Calculated properties

Calculations on AgSn2Te3 [P4/mmm] with r2SCAN meta-GGA yield a bulk elastic modulus of 48 GPa.
Calculations on La3Fe2Sb6 [P21/m] with r2SCAN meta-GGA yield a bulk elastic modulus of 63 GPa.
With r2SCAN+rVV10, we obtain for YZrGe2 [Cmcm] a bulk elastic modulus of 103 GPa.
With r2SCAN meta-GGA, we obtain for CaPt5 [P6/mmm] a bulk elastic modulus of 186 GPa.
With r2SCAN+rVV10, we obtain for YScRh2Te2 [I-42d] a bulk elastic modulus of 116 GPa.
With r2SCAN+rVV10, we obtain for VAs [P63/mmc] a bulk elastic modulus of 110 GPa.
With r2SCAN meta-GGA, we obtain for In3TaTe4 [I-43m] a bulk elastic modulus of 19 GPa.
Calculations on Li2B6O9F2 [Cc] with r2SCAN meta-GGA yield a bulk elastic modulus of 40 GPa.
Calculations on Cu4Al3Te7 [Imm2] with r2SCAN meta-GGA yield a bulk elastic modulus of 56 GPa.
Calculations on Ag2CuAsO4 [P1] with r2SCAN meta-GGA yield a bulk elastic modulus of 77 GPa.
Calculations on Lu2AgGa [Fm-3m] with r2SCAN meta-GGA yield a bulk elastic modulus of 82 GPa.
With r2SCAN meta-GGA, we obtain for Zr3Si2S [Pmmn] a bulk elastic modulus of 141 GPa.
With DFT (PBEsol), we obtain for La2Ni2In [Cmmm] a bulk elastic modulus of 71 GPa.
Calculations on Rb2BiNbO6 [P4mm] with r2SCAN meta-GGA yield a bulk elastic modulus of 117 GPa.
Calculations on NbMo6S8 [P1] with r2SCAN meta-GGA yield a bulk elastic modulus of 70 GPa.
Calculations on PbAl2O4 [Ama2] with r2SCAN meta-GGA yield a bulk elastic modulus of 74 GPa.
With r2SCAN+rVV10, we obtain for HfGeTe4 [Cmc21] a bulk elastic modulus of 29 GPa.
With r2SCAN meta-GGA, we obtain for ThCu2P2 [P-3m1] a bulk elastic modulus of 117 GPa.
Calculations on KNb13O33 [Pmmm] with DFT (PBEsol) yield a bulk elastic modulus of 70 GPa.
With r2SCAN+rVV10, we obtain for La4Pd2ThTe8 [C2] a bulk elastic modulus of 53 GPa.
With DFT (PBEsol), we obtain for Y2Ru3Si [R-3m] a bulk elastic modulus of 167 GPa.
With r2SCAN meta-GGA, we obtain for WOsSi [F-43m] a bulk elastic modulus of 258 GPa.
With r2SCAN meta-GGA, we obtain for KBiTe2 [Fd-3m] a bulk elastic modulus of 30 GPa.
Calculations on Ba2Y2Sc6In4O3 [I4/mmm] with r2SCAN meta-GGA yield a bulk elastic modulus of 51 GPa.